Computed values

the monoclinic Sc4GeTe4 (110) surface (C2/m, monoclinic) (3.8 Å thin film) was studied in PET-MAD-S 1.6 (machine-learned potential), where its γ_surf equals 0.6 J/m².

Within r²SCAN+SOC, the tetragonal MoPt4 (100) surface (I4/m, tetragonal) (12.4 Å thin film) (remark: doubtful: it includes the strain energy of another functional's geometry) is found to have a γ_surf of 2.6 J/m².

Within PET-OMAD-S (machine-learned potential), the monoclinic SrCu3Ge2 (110) surface (C2/m, monoclinic) (3.9 Å thin film) is found to have a γ_surf of 1.1 J/m².

Within DFT-r2SCAN, the tetragonal Y2NBi (100) surface (P4/nmm, tetragonal) (6.8 Å thin film) is found to have a γ_surf of 1.2 J/m².